Calculated properties

Task: estimate the PBE0-D3(BJ) result for the gas-phase reaction Li(OEt) → Li(OH) + C2H4 (remark: not checked against measurements).
Answer: activation enthalpy at 298 K (one step) 238.0 kJ/mol and activation entropy at 298 K and 1 bar (one step) 8 J/(mol K)

Q: What does ωB97M(2)//PBE0-D3(BJ) give for the gas-phase reaction HfCp2Me2 + H2O → HfCpMe2(OH) + CpH (remark: not checked against measurements; the barrier from the reactants' complex may be much higher)?
A: The activation enthalpy at 298 K (one step, from separated reactants) is 101.4 kJ/mol.

Q: What does PBE0-D3(BJ) give for the gas-phase reaction IrHF4 → IrF3 + HF (remark: not checked against measurements; spin-orbit coupling is treated only roughly; a ground state's spin is unsure)?
A: The activation enthalpy at 298 K (one step) is 65.1 kJ/mol and the activation entropy at 298 K and 1 bar (one step) is 6 J/(mol K).

Q: What does PW6B95-D3(BJ)//ωB97X-D3(BJ) give for gas-phase silyl group transfer between WBr5 and Si2H6 producing W(SiH3)Br4 and SiH3Br (remark: not checked against measurements; strong spin-orbit coupling is left out)?
A: The activation enthalpy at 298 K (from separated reactants, doublet path) is 86.2 kJ/mol.

Task: estimate the r²SCAN-D4//ωB97X-D3(BJ) result for the gas-phase ligand exchange Si(CH3)4 + Si2H6 → SiH(CH3)3 + CH3SiH2SiH3 (remark: not checked against measurements).
Answer: activation enthalpy at 298 K (from separated reactants, singlet path) 283.3 kJ/mol

Q: What does PBE0-D3(BJ) give for the gas-phase reaction HfCl3(NHEt) → HfHCl3 + HN=CHMe (remark: not checked against measurements; the saddle lies below the separated products)?
A: The activation enthalpy at 298 K (one step) is 166.7 kJ/mol and the activation entropy at 298 K and 1 bar (one step) is -16 J/(mol K).

Task: estimate the r²SCAN-D4//PBE0-D3(BJ) result for the gas-phase reaction Co(acac)3 + H2 → CoH(acac)2 + Hacac (acac: acetylacetonato) (remark: not checked against measurements; oxidative addition wasn't searched).
Answer: activation enthalpy at 298 K (one step, from separated reactants) 173.9 kJ/mol

Task: estimate the r²SCAN-D4//ωB97X-D3(BJ) result for the ligand redistribution GeCl4(g) + SiH2Cl2(g) → GeHCl3(g) + SiHCl3(g) (remark: not checked against measurements).
Answer: activation enthalpy at 298 K (from separated reactants, singlet path) 149.5 kJ/mol

Q: What does PBE0-D3(BJ)//ωB97X-D3(BJ) give for the gas-phase protolysis RhCl3 + HI → RhCl2I + HCl (remark: the same calculation in ωB97M-V missed its lab check on activation energies; a ground state's spin is unsure)?
A: The activation enthalpy at 298 K (from separated reactants, singlet path) is -52.9 kJ/mol.

Q: What does r²SCAN-D4//ωB97X-D3(BJ) (ωB97X-V for some structures) give for the gas-phase reaction Ru(cymene) + Si(NH2)4 → RuH(NHSi(NH2)3)(cymene) (second reactant: a molecular model of an amino group; surface modeled: silicon nitride; cymene: p-cymene) (remark: not checked against measurements; another of the model's groups binds in the highest saddle, which may lie too low)?
A: The activation enthalpy at 298 K (from separated reactants, singlet path) is -114.6 kJ/mol.

Q: What does ωB97M-V//ωB97X-D3(BJ) give for the gas-phase reaction Hf(CH3O)3Cp + HOSiH2OSiH2OH → Hf(OSiH2OSiH2OH)(CH3O)2Cp + CH3OH (second reactant: a molecular model of a pair of neighbouring silanols; surface modeled: silica) (remark: not checked against measurements; the saddle lies below the separated products; a proton relay through the neighboring OH wasn't searched, and can be far lower)?
A: The activation enthalpy at 298 K (from separated reactants, singlet path) is -58.2 kJ/mol.

Task: estimate the r²SCAN-D4//PBE0-D3(BJ) result for the gas-phase reaction HCOOH → CO2 + H2 (remark: the same calculation in ωB97M-V missed its lab check on main-group barriers).
Answer: activation enthalpy at 298 K (one step) 261.4 kJ/mol

Q: What does CCSD(T)//ωB97X-D3(BJ) give for the oxidative addition reaction CuI + SiH2Cl2 → Cu(SiH2Cl)ClI in the gas phase (remark: the same calculation in ωB97M-V missed its lab check on activation energies; a large T1 diagnostic; its basis overbinds saddles with such heavy atoms, so the barrier is probably too low)?
A: The activation enthalpy at 298 K (from separated reactants, triplet path) is 219.4 kJ/mol.

Task: estimate the CCSD(T)//ωB97X-D3(BJ) result for the ligand redistribution GeCl4(g) + Si2H6(g) → GeHCl3(g) + SiH3SiH2Cl(g) (remark: not checked against measurements; its basis overbinds saddles with such heavy atoms, so the barrier is probably too low).
Answer: activation enthalpy at 298 K (from separated reactants, singlet path) 179.7 kJ/mol

Q: What does rev-vdW-DF2//PBE0-D3(BJ) give for the gas-phase reaction Al(CH3CH(CH2)CH3)2(acac) → Al(CH3CH(CH2)CH3)(acac)(CH3) + CH3CHCH2 (acac: acetylacetonate) (remark: the same calculation in ωB97M-V missed its lab check on main-group barriers)?
A: The activation enthalpy at 298 K (one step) is 217.0 kJ/mol.

Q: What does r²SCAN-D4//ωB97X-D3(BJ) give for the formation of TaBr4 and HBr from TaBr5 and a free H atom via gas-phase abstraction (remark: the same calculation in ωB97M-V missed its lab check on activation energies; strong spin-orbit coupling is left out)?
A: The activation enthalpy at 298 K (from separated reactants, doublet path) is -14.0 kJ/mol.

Q: What does CCSD(T)//PBE0-D3(BJ) give for the gas-phase reaction Zr(NHiPr)(NMe2)3 → ZrH(NMe2)3 + HN=CMe2 (remark: not checked against measurements; the saddle lies below the separated products)?
A: The activation enthalpy at 298 K (one step) is 142.5 kJ/mol.

Q: What does CCSD(T)//PBE0-D3(BJ) give for the gas-phase reaction Sr(NMe2)2 → SrH(NMe2) + MeN=CH2 (remark: not checked against measurements; the saddle lies below the separated products)?
A: The activation enthalpy at 298 K (one step) is 89.9 kJ/mol.

Q: What does r²SCAN-D4//ωB97X-D3(BJ) give for the gas-phase reaction Ru(C2H5)Cp(CO)2 + cyclo[NHSiH2NHSiH2] → Ru(cyclo[NSiH2NHSiH2])Cp(CO)2 + C2H6 (second reactant: a molecular model of a silazane ring of two Si; surface modeled: silicon nitride) (remark: not checked against measurements; a structure keeps a stray imaginary mode)?
A: The activation enthalpy at 298 K (from separated reactants, singlet path) is 191.2 kJ/mol.

Q: What does r²SCAN-D4//ωB97X-D3(BJ) give for the ligand redistribution TiBr4(g) + SiCl4(g) → TiBr3Cl(g) + SiBrCl3(g) (remark: not checked against measurements)?
A: The activation enthalpy at 298 K (from separated reactants, singlet path) is 125.1 kJ/mol.

Task: estimate the r²SCAN-D4//PBE0-D3(BJ) result for the gas-phase reaction W(NEt2)6 → W(NHEt)(NEt2)5 + C2H4 (remark: not checked against measurements).
Answer: activation enthalpy at 298 K (one step) 259.5 kJ/mol

Task: estimate the CCSD(T)//ωB97X-D3(BJ) result for the gas-phase silylation TiF4 + SiH4 → Ti(SiH3)F3 + HF (remark: not checked against measurements; its basis overbinds saddles with such heavy atoms, so the barrier is probably too low).
Answer: activation enthalpy at 298 K (from separated reactants, singlet path) 209.2 kJ/mol

Task: estimate the PBE0-D3(BJ)//ωB97X-D3(BJ) result for the vapor-phase conversion of MoBr4 and SiH3 into MoBr3 and SiH3Br by an abstraction mechanism (remark: the same calculation in ωB97M-V missed its lab check on activation energies).
Answer: activation enthalpy at 298 K (from separated reactants, quartet path) -58.5 kJ/mol

Q: What does ωB97M-V//PBE0-D3(BJ) give for the gas-phase reaction AsH2(NEt2) → AsH + HNEt2 (remark: not checked against measurements; the products need a change of spin)?
A: The activation enthalpy at 298 K (one step) is 173.2 kJ/mol, the Gibbs energy of activation at 298 K and 1 bar (one step) is 174 kJ/mol, the Gibbs energy of activation at 500 K and 1 bar (one step) is 174 kJ/mol and the Gibbs energy of activation at 700 K and 1 bar (one step) is 175 kJ/mol.

Q: What does CCSD(T)//ωB97M-V give for the gas-phase reaction SeMe2 + NH3 → SeMe(NH2) + CH4 (remark: not checked against measurements; the barrier from the reactants' complex may be much higher)?
A: The activation enthalpy at 298 K (one step, from separated reactants) is 365.2 kJ/mol.

Q: What does PW6B95-D3(BJ)//ωB97X-D3(BJ) give for the gas-phase oxidative addition Pt(CH3)2(cod) + HCl → PtH(CH3)2(cod)Cl (cod: 1,5-cyclooctadiene) (remark: the same calculation in ωB97M-V missed its lab check on activation energies)?
A: The activation enthalpy at 298 K (from separated reactants, singlet path) is 96.4 kJ/mol.

Q: What does PBE0-D3(BJ) give for the gas-phase reaction Zn(NEt2)2 → Zn(NHEt)(NEt2) + C2H4 (remark: not checked against measurements)?
A: The activation enthalpy at 298 K (one step) is 257.7 kJ/mol and the activation entropy at 298 K and 1 bar (one step) is 13 J/(mol K).

Q: What does ωB97M-V//PBE0-D3(BJ) give for the gas-phase reaction SnMe3(NHEt) → SnMe3(NH2) + C2H4 (remark: not checked against measurements)?
A: The activation enthalpy at 298 K (one step) is 256.4 kJ/mol, the Gibbs energy of activation at 298 K and 1 bar (one step) is 257 kJ/mol, the Gibbs energy of activation at 500 K and 1 bar (one step) is 257 kJ/mol and the Gibbs energy of activation at 700 K and 1 bar (one step) is 258 kJ/mol.

Task: estimate the r²SCAN-D4//ωB97X-D3(BJ) (ωB97X-V for some structures) result for gas-phase silyl group transfer between WOCl4 and SiH4 producing WO(SiH3)Cl3 and HCl (remark: not checked against measurements).
Answer: activation enthalpy at 298 K (from separated reactants, singlet path) 120.8 kJ/mol

Task: estimate the PBE0-D3(BJ) result for the gas-phase reaction Al(CH2CHCH2)I2 → AlHI2 + CH2CCH2 (remark: the same calculation in ωB97M-V missed its lab check on main-group barriers; the saddle lies below the separated products).
Answer: activation enthalpy at 298 K (one step) 180.5 kJ/mol and activation entropy at 298 K and 1 bar (one step) -11 J/(mol K)

Task: estimate the ωB97M-V//PBE0-D3(BJ) result for the gas-phase reaction Al(iPr-amd)(CH3)2 → Al(CH3CH(CH2)NC(CH3)NCH(CH3)CH3)(CH3) + CH4 (iPr-amd: N,N'-diisopropylacetamidinate) (remark: this method missed its lab check on main-group barriers).
Answer: activation enthalpy at 298 K (one step) 284.5 kJ/mol

Q: What does ωB97M-V//ωB97X-D3(BJ) give for the gas-phase silylation GeCl4 + SiH2Cl2 → GeCl3SiHCl2 + HCl (remark: not checked against measurements)?
A: The activation enthalpy at 298 K (from separated reactants, singlet path) is 257.2 kJ/mol.